Calculated properties

According to r2SCAN+D3(BJ)-ATM, the (101) surface of Ti5GeSb2 (I4/mcm) (9.2 Å film) has a vacuum work function of 3.9 eV. According to r²SCAN, HfTiMn2Cu8Ga4 (I4/mmm) has a density of electronic states g(E) within roughly 0.4 eV on either side of the Fermi level of 0.313 states/eV per atom, a spin polarization P close to the Fermi level of 11.18 %, a largest local magnetic moment (spin contribution) of 3.943 μB and a ΔE_mix vs. P4/mmm TiMnCu4Ga2 and P4/mmm HfMnCu4Ga2 of 1.152 meV/atom. At the r²SCAN level, the (100) surface plane of La3Pd (Pnma) (3.6 Å film) shows an average nearest-neighbor distance of 2.822 Å, a film thickness measured between the outermost atomic centers of 3.187 Å and a minimum interatomic distance of 2.621 Å. According to r²SCAN, MgHgSi2P4 (I-4) has a bulk elastic modulus of 82 GPa. According to r²SCAN, Sr2Zr3O8 (C2/m) has a bulk elastic modulus of 115 GPa. According to HSE, the (110) surface of Ru2CoNi2Al5 (P4mm) (8.3 Å film) has a density of electronic states g(E) within roughly 0.2 eV on either side of the Fermi level of 0.282 states/eV per atom. According to HSE, the (11-20) surface of YHfP2 (R-3m) (7.6 Å film) has a density of electronic states g(E) within roughly 0.2 eV on either side of the Fermi level of 0.326 states/eV per atom. According to r2SCAN+SOC, a neutral Mo-on-vanadium antisite defect (next to 4 Mo, 4 Pd and 6 V) in V3Mo2Pd (P4/mmm) (24-atom cell, from the pure elements) has a formation energy of 0.6 eV.